crystal  symmetry  theory  result
PtRu2Y4  R-3m, #166  r2SCAN  elastic constant (C11) 137 GPa; elastic constant (C12) 73.4 GPa; elastic constant (C13) 78.2 GPa; elastic constant (C33) 120 GPa; elastic constant (C44) 50.6 GPa; elastic constant (C14) 18.0 GPa
La6SeS5  C2/m  r2SCAN+rVV10  elastic constant (C11) 138 GPa; elastic constant (C12) 47.5 GPa; elastic constant (C13) 69.5 GPa; elastic constant (C22) 139 GPa; elastic constant (C23) 70.1 GPa; elastic constant (C33) 115 GPa